DFT results

When AgF6Ni [P21/c] is calculated with hybrid DFT (HSE06), the theoretical minimum vertical gap between the valence and conduction bands is 1.89 eV.